Calculated properties

| Formula | Case | Method | Remark | Arrhenius activation energy of molecular desorption at 250 °C [eV] | log10 of the molecular desorption rate constant in s⁻¹ at 150 °C | log10 of the molecular desorption rate constant in s⁻¹ at 250 °C | log10 of the molecular desorption rate constant in s⁻¹ at 350 °C | log10 of the molecular desorption rate constant in s⁻¹ at 450 °C |
|---|---|---|---|---|---|---|---|---|
| amorphous SiO2 with 4.1 F per nm² | MoCl5 adsorbed, 1.45 nm² cell | transition-state theory on optB88-vdW//r²SCAN+rVV10 | not checked against measurements; one patch of a glass that a learned potential made; the slab has a lower form | 0.72 | 8.6 | 10.3 | 11.4 | 12.1 |